{"compound": "F-covered Mo(110) at a coverage of 28.6 F atoms/nm², starting from the clean surface", "system": "0.84 nm² cell", "method": "r2SCAN+rVV10", "remark": "a rebuilt layer, which a real surface needn't reach; from a provisional projection", "average ICOHP per intact Mo–Mo back bond before the surface is modified, for a lifted surface Mo that goes on to bind 4 added F [eV]": -2.23, "modified-surface mean ICOHP for the intact backbonds to Mo at a lifted surface Mo atom that binds 4 of the introduced F atoms [eV]": -6.67}